Task: estimate the r2SCAN result for the sodium calcium osmium oxide Na$_3$Ca$_2$OsO$_6$ in #12.
Answer: elastic constant (C46) -6.7 GPa

Q: What does r2SCAN give for the strontium rhodium fluoride SrRhF$_6$ in #148?
A: The elastic constant (C15) is 8.5 GPa.

Q: What does r2SCAN give for BaAl2O4 in P6322?
A: The elastic constant (C11) is 146 GPa, the elastic constant (C12) is 65.9 GPa, the elastic constant (C13) is 51.0 GPa, the elastic constant (C33) is 225 GPa and the elastic constant (C44) is 28.5 GPa.

Q: What does r2SCAN give for the molybdenum chromium aluminum boride MoCrAl$_2$B$_2$ in #38?
A: The elastic constant (C11) is 424 GPa, the elastic constant (C12) is 131 GPa, the elastic constant (C13) is 134 GPa, the elastic constant (C22) is 371 GPa, the elastic constant (C23) is 146 GPa and the elastic constant (C33) is 317 GPa.

Task: estimate the r2SCAN result for Zr$_4$RhCu intermetallic in #97.
Answer: elastic constant (C11) 173 GPa, elastic constant (C12) 133 GPa, elastic constant (C13) 90.0 GPa, elastic constant (C33) 173 GPa, elastic constant (C44) 23.2 GPa and elastic constant (C66) 13.5 GPa

Task: estimate the r2SCAN result for SrNi2S4 in P21/m.
Answer: elastic constant (C44) 25.2 GPa, elastic constant (C55) 31.0 GPa, elastic constant (C66) 33.4 GPa, elastic constant (C15) -11.3 GPa, elastic constant (C25) -13.1 GPa and elastic constant (C35) 4.8 GPa

Task: estimate the r2SCAN result for Ba2Pd6AsP in R-3m.
Answer: elastic constant (C11) 137 GPa, elastic constant (C12) 72.9 GPa, elastic constant (C13) 80.8 GPa, elastic constant (C33) 124 GPa, elastic constant (C44) 31.9 GPa and elastic constant (C14) -12.3 GPa

Q: What does r2SCAN give for Sc$_2$S$_3$ (discandium trisulfide) in #15?
A: The elastic constant (C11) is 96.0 GPa, the elastic constant (C12) is 34.9 GPa, the elastic constant (C13) is 34.1 GPa, the elastic constant (C22) is 132 GPa, the elastic constant (C23) is 47.7 GPa and the elastic constant (C33) is 138 GPa.

Task: estimate the r2SCAN result for the potassium lithium gallium oxide K$_2$Li$_3$GaO$_4$ in #14.
Answer: elastic constant (C11) 139 GPa, elastic constant (C12) 30.3 GPa, elastic constant (C13) 36.1 GPa, elastic constant (C22) 99.1 GPa, elastic constant (C23) 41.2 GPa and elastic constant (C33) 129 GPa

Task: estimate the r2SCAN result for the scandium titanium oxide ScTiO in #129.
Answer: elastic constant (C11) 226 GPa, elastic constant (C12) 87.0 GPa, elastic constant (C13) 123 GPa, elastic constant (C33) 220 GPa, elastic constant (C44) 98.7 GPa and elastic constant (C66) 83.6 GPa

Task: estimate the r2SCAN result for Cs1 Mo2 Na3 O20 U4 in #2.
Answer: elastic constant (C44) 33.8 GPa, elastic constant (C55) 16.7 GPa, elastic constant (C66) 21.5 GPa, elastic constant (C14) -0.2 GPa, elastic constant (C15) 0.0 GPa and elastic constant (C16) 4.9 GPa

Q: What does r2SCAN+rVV10 give for C$_{14}$H$_{15}$NO$_2$ in #2?
A: The elastic constant (C45) is -0.2 GPa, the elastic constant (C46) is -0.7 GPa and the elastic constant (C56) is 0.3 GPa.

Q: What does r2SCAN give for Os1 Sb1 Te1 in #14?
A: The elastic constant (C44) is 86.0 GPa, the elastic constant (C55) is 74.2 GPa, the elastic constant (C66) is 104 GPa, the elastic constant (C15) is 11.2 GPa, the elastic constant (C25) is -16.6 GPa and the elastic constant (C35) is -16.7 GPa.

Task: estimate the r2SCAN result for the barium platinum tin silicide BaPtSnSi$_2$ in #107.
Answer: elastic constant (C11) 143 GPa, elastic constant (C12) 62.0 GPa, elastic constant (C13) 54.5 GPa, elastic constant (C33) 136 GPa, elastic constant (C44) 50.7 GPa and elastic constant (C66) 43.7 GPa

Q: What does r2SCAN give for La2BiRhO6 in P21/c?
A: The elastic constant (C11) is 208 GPa, the elastic constant (C12) is 162 GPa, the elastic constant (C13) is 106 GPa, the elastic constant (C22) is 245 GPa, the elastic constant (C23) is 116 GPa and the elastic constant (C33) is 219 GPa.

Task: estimate the r2SCAN result for TaNbZn$_4$ intermetallic in #216.
Answer: elastic constant (C11) 305 GPa, elastic constant (C12) 91.8 GPa and elastic constant (C44) 98.8 GPa

Q: What does r2SCAN give for HfTi4In5 in P4/mmm?
A: The elastic constant (C11) is 191 GPa, the elastic constant (C12) is 38.8 GPa, the elastic constant (C13) is 66.5 GPa, the elastic constant (C33) is 138 GPa, the elastic constant (C44) is 77.8 GPa and the elastic constant (C66) is 36.9 GPa.

Q: What does r2SCAN give for LiGaSe2 in Pna21?
A: The elastic constant (C44) is 19.9 GPa, the elastic constant (C55) is 15.4 GPa and the elastic constant (C66) is 21.9 GPa.

Q: What does r2SCAN give for GdAl$_3$(BO$_3$)$_4$ (gadolinium aluminium borate) in #5?
A: The elastic constant (C44) is 70.0 GPa, the elastic constant (C55) is 117 GPa, the elastic constant (C66) is 114 GPa, the elastic constant (C15) is 28.0 GPa, the elastic constant (C25) is 51.4 GPa and the elastic constant (C35) is 40.1 GPa.

Task: estimate the r2SCAN result for As1 Er1 O1 Zn1 in #129.
Answer: elastic constant (C11) 207 GPa, elastic constant (C12) 38.9 GPa, elastic constant (C13) 44.3 GPa, elastic constant (C33) 130 GPa, elastic constant (C44) 21.8 GPa and elastic constant (C66) 45.9 GPa

Q: What does r2SCAN give for the niobium aluminum carbide Nb$_3$AlC$_2$ in #194?
A: The elastic constant (C11) is 416 GPa, the elastic constant (C12) is 110 GPa, the elastic constant (C13) is 129 GPa, the elastic constant (C33) is 355 GPa and the elastic constant (C44) is 161 GPa.

Task: estimate the r2SCAN+rVV10 result for C$_2$H$_9$Ag$_2$N$_2$S$_3$Sb in #7.
Answer: elastic constant (C11) 37.2 GPa, elastic constant (C12) 22.4 GPa, elastic constant (C13) 17.3 GPa, elastic constant (C22) 53.3 GPa, elastic constant (C23) 17.2 GPa and elastic constant (C33) 39.9 GPa

Q: What does r2SCAN give for TiS (titanium monosulphide) in #62?
A: The elastic constant (C44) is 72.5 GPa, the elastic constant (C55) is 121 GPa and the elastic constant (C66) is 137 GPa.

Q: What does r2SCAN give for HfNbGa$_2$ intermetallic in #38?
A: The elastic constant (C44) is 75.9 GPa, the elastic constant (C55) is 65.4 GPa and the elastic constant (C66) is 153 GPa.